First-principles data

cleavage of the Si-Si linkage in the Si cluster model SiH₃-SiH₃ by aqueous F⁻, 6 extra explicit H2O, [etchant] = 1 M, associative pathway
functional: B3LYP-D4/C-PCM
remark: this method missed its lab check; rough, as its top isn't a saddle
free-energy increase ΔG at 25 °C between the two states identified by ωB97M-V as setting the barrier: 105.3 kJ mol⁻¹

HfS₂ in space group P-3m1 doped to 1.7×10²¹ cm⁻³ with Re on the Hf sublattice (11.1% of sites), layered bulk, periodic dopants (q = 0), undoped r2SCAN+rVV10 cell, w/o SOC
functional: HSE06 on r2SCAN+rVV10 geometries
remark: not checked against measurements
Re d-band center (majority spin, in the conduction band) relative to the valence band maximum: 3.70 eV
minimum energy of the spin-majority Re d level in the CB, measured from the valence band maximum: 3.70 eV
majority-spin Re d CB resonance, upper edge above E_v: 3.70 eV
occupation of the Re d level in the conduction band in the majority-spin channel: 0.0 %
rhenium share of the majority-spin Re d band in the conduction band: 34 %

Al₇BN₈ (space group Cm), K replacing Al (KAl), ordered compound, not a random alloy, Wyckoff site 4b, 4 × N at d_avg = 1.90 Å
functional: DD-RSH-CAM
charge-state transition level (4+/2+) referenced to the VBM: 1.76 eV
charge-state transition level (4+/2+) under the CBM: 4.14 eV
charge-state transition level (2+/1−) referenced to the VBM: 2.00 eV
charge-state transition level (2+/1−) under the CBM: 3.89 eV

3.0×10²¹ cm⁻³ Mn-doped SiC (polytype 4H, P63mc, C-site dopant fraction 6.25%), periodic array of neutral dopants, hexagonal site beside 4 Si, at the undoped r2SCAN lattice, site symmetry m, no SOC
functional: TASK on r2SCAN geometries
remark: not checked against measurements; another form is close in energy, and other methods may prefer it
calculated E − E_VBM of the second-lowest minority-spin impurity band in the gap, band average: 0.94 eV
calculated second-lowest minority-spin in-gap impurity band bottom relative to the VBM: 0.63 eV
calculated upper edge of the second-lowest minority-spin in-gap impurity band relative to the VBM: 1.46 eV
filling of the second-lowest minority-spin impurity band in the gap: 100 %
share of the second-lowest minority-spin impurity band in the gap residing on Mn: 57 %
percentage of the second-lowest-energy minority-spin dopant-induced gap band residing on atoms next to manganese: 19 %

V_O near the a-SiO₂/1L-MoS₂ interface, 6.5 Å from interface 2 in a-SiO₂, coordinated by 2 Si
functional: r2SCAN+rVV10
remark: one site in one model; shallow levels aren't counted
stable charge state q for all Fermi levels in the gap of the MoS₂ monolayer: 0.00 e

Si-O bond cleavage in Si(OH)₃-OH by H₃PO₄ in aqueous solution, 2 extra explicit H2O, [etchant] = 1 M, associative pathway
functional: ωB97M-V/C-PCM//B3LYP-D4
remark: this method missed its lab check
G_rel of the reactant complex (RC) at 25 °C, with the infinitely separated reactants set to zero: 7.4 kJ mol⁻¹
Gibbs free energy of the first transition state (Si-O bond formation) relative to the separated reactants at 25 °C: 35.0 kJ mol⁻¹
Gibbs energy change from the separated reactants to the first intermediate (adduct) at 25 °C: 33.1 kJ mol⁻¹
Gibbs free energy change from the isolated reactants to the second transition state (hydrogen transfer) at 25 °C: 50.4 kJ mol⁻¹
Gibbs free energy of the second intermediate (adduct) relative to the separated reactants at 25 °C: 36.4 kJ mol⁻¹
TS3 free energy vs. free reactants (Si-O bond rupture, 25 °C): 36.0 kJ mol⁻¹

4H-SiC, Pd replacing Si (PdSi), 4H polytype, charge +1, spin 1/2, on the hexagonal site of Si, about C3v symmetry, nucleus: C with 3 Si at 1.88 to 1.90 Å and 1 Pd at 2.02 Å, 3.38 Å from the atom with the most spin, mean of 3 alike
functional: r2SCAN on HSE06 geometries
spin-up minus spin-down electron count in the atom's Voronoi cell: 0.050 electrons

C interstitial near the SiO₂/4H-SiC(112̄0) interface, in SiO₂ (amorphous), d = 4.7 Å from interface 1, bonded neighbours 2 O + 1 Si and 1 O + 2 Si in charge states +2 and -2, respectively
functional: TASK
remark: one site in one model; includes a wider rearrangement of the stack; the defect moves or rebonds away from this site; not converged with the cell's size; its depth differs with its charge; the same calculation in HSE06 missed its lab check
defect effective U parameter centered on charge state 0: 2.69 eV

a bilayer of GaSe-type GaInS2 (S-In-Ga-S from the bottom) on GaSe in AbbA BaaB stacking, sites lettered from the bottom, anions in capitals, strained to a common lattice
functional: rev-vdW-DF2
remark: not checked against measurements
potential step (top vacuum minus bottom vacuum): 224.9 mV
in-plane rigid-layer mode frequency: 13.3 1/cm
interlayer breathing mode frequency in the rigid-layer approximation: 27.2 1/cm

ZrN (space group Fm3̄m), Y replacing Zr (YZr), Δμ_i ≤ 0 and vacancy E_f ≥ 0 as the only bounds on the rich limits, no limits from other compounds
functional: r²SCAN
remark: not checked against measurements
heat of solution of bulk yttrium at the Zr-rich limit: -0.37 eV
heat of solution of bulk yttrium at the N-rich limit: -2.59 eV

amorphous In-Ga-Zn oxide (In:Ga:Zn = 3:1:1), O atom (bonded to 3 In and 1 Ga; 2.73 Å from the defect) (the higher in coupling of 2 such) at an O vacancy (charge +2; the missing O was bonded to 4 In; nearest metals In at 2.2 Å, In at 2.6 Å, In at 2.7 Å, In at 3.1 Å and In at 3.6 Å)
functional: r²SCAN
remark: such values missed their lab check; a learned potential made the glass
¹⁷O quadrupolar coupling constant C_Q: -2.72 MHz
quadrupolar asymmetry: 0.34

interstitial H in amorphous In-Hf-Zn oxide (In:Hf:Zn = 3:1:2), 145-atom sample no. 5
functional: r²SCAN
remark: a learned potential made the glass; the activation energy is too high, to judge by measurements on In-Ga-Zn oxides
minimax barrier for long-range diffusion starting at the lowest-energy site, charge state +1: 1.30 eV

TiSi₂O₆ (amorphous), one CO molecule, solute at rest in its lowest-energy site in one amorphous cell, centred 2.5 Å from the nearest atom of the solute-free host, minimum solute–host separation r(C–Ti) = 2.41 Å
functional: r2SCAN+rVV10
remark: a learned potential made the glass; bonds of the glass change; counted from a lower form of the glass
molecular Bader charge: 0.01 e
bond distance within the molecule: 1.132 Å
Δr_max of the host atoms: 0.65 Å
glass strain energy: 0.18 eV

wurtzite GaN (space group P63mc), Cd on Ga's site next to Mn on Ga's site, charge +1, spin 1, about Cs symmetry, nucleus: Ga with 4 N at 1.93 to 2.04 Å, 3.18 Å from the atom with the most spin
functional: HSE
remark: the isotropic part lacks core polarization
principal value of A(⁶⁹Ga) closest to zero: 23.2 MHz
⁶⁹Ga A-tensor eigenvalue of intermediate magnitude: 23.4 MHz
principal value of A(⁶⁹Ga) with the greatest magnitude: 27.6 MHz

Nb₂O₅ (amorphous), reaction Nb-O + H2S → Nb-SH + H-O of one molecule with one Nb-O bond, a single typical 1.94 Å bond between the attacked Nb (bound to 7 O) and the leaving O (bound to 2 Nb, bond angle 166°)
functional: r2SCAN on r2SCAN+rVV10 geometries
remark: the same calculation in r2SCAN+rVV10 missed its lab check on reaction energies; a learned potential made the glass; other bonds change too; the search is unsure in glasses with a metal; the attacked bond doesn't fully break
reaction energy relative to the gas-phase molecule and the pristine glass (negative = exothermic): 0.72 eV

clean AlAs(110), neutral Cd atom on Al's site, 1.36 nm² cell
functional: r2SCAN+rVV10
⟨d(Cd–host)⟩ for the bonds of Cd in the top atomic layer: 2.59 Å
average Cd–host bond length for Cd in the second atomic layer: 2.65 Å
mean distance from Cd in the third atomic layer to its bonded host neighbours: 2.61 Å
mean Cd-host bond length, fourth atomic layer: 2.60 Å
average Cd–host bond length for Cd in the sixth atomic layer: 2.60 Å